Simulation summary

RPBE gives Si on the Cu site at the (101)[010] symmetric tilt grain boundary of θ-CuAl2 (1.08 solute atoms per nm²) (remark: not checked against measurements; a lower structure of the clean boundary exists; the solute's site lies off the boundary plane) a segregation energy at the most favorable site relative to the corresponding bulk CuAl2 site, negative if segregating of 0.09 eV.